First-principles data

At the B1WC level, KRbLi2ZrTe4 [P2] shows a theoretical band gap of 2.41 eV.

According to HSE06, monoclinic SrLi₂GeS₂Se₂ [C2, monoclinic] has a theoretical band gap of 2.62 eV.

According to GLLB-SC, trigonal Pb₂GeSe₂Te [P3m1, trigonal] (with the lattice vectors of Pb₂SnSe₂Te) has a theoretical band gap of 1.43 eV.

At the HSE06 level, KNaCd2Bi2 [P4mm] (on the lattice of KNaMg2Bi2) shows a theoretical band gap of 0.00 eV.